Computed values

DFT (r2SCAN) run on trigonal NbWSe3Te [P3m1], Cu(i)^0 defect, 24-atom supercell finished: electronic DOS in a window of about ±0.4 eV centered on the Fermi energy = 0.351 states/eV per atom
AM05 run on monoclinic intermetallic Zn3Al5 [P2/m], Mg(Zn) defect (next to 9 Al and 3 Zn), 16.7% Mg doping finished: electronic DOS in a window of about ±0.4 eV centered on the Fermi energy = 0.344 states/eV per atom
WC run on AuMg3 [P63/mmc] finished: electronic DOS in a window of about ±0.4 eV centered on the Fermi energy = 0.324 states/eV per atom
DFT (LDA) run on monoclinic hafnium zirconium titanium nitride (HfZrTiN3) [C2] finished: electronic DOS in a window of about ±0.4 eV centered on the Fermi energy = 0.395 states/eV per atom
rev-vdW-DF2 run on trigonal niobium tungsten molybdenum sulfide (NbWMo2S8) [P3m1] finished: electronic DOS in a window of about ±0.4 eV centered on the Fermi energy = 0.187 states/eV per atom
PW91 run on orthorhombic Y2Re4SiGeC2 [Amm2] finished: electronic DOS in a window of about ±0.4 eV centered on the Fermi energy = 0.541 states/eV per atom
DFT-PBEsol run on tetragonal intermetallic Pt2ZnAg [P4/mmm], Cd(Ag) defect, 1 out of 8 finished: electronic DOS in a window of about ±0.4 eV centered on the Fermi energy = 0.419 states/eV per atom
DFT-PBE run on orthorhombic titanium tungsten silicide (Ti2WSi6) [C222], Zr(Ti) defect, 1 out of 8 finished: electronic DOS in a window of about ±0.4 eV centered on the Fermi energy = 0.294 states/eV per atom
DFT (r2SCAN) run on monoclinic copper hydride (Cu2H) [C2/m] finished: electronic DOS in a window of about ±0.4 eV centered on the Fermi energy = 0.155 states/eV per atom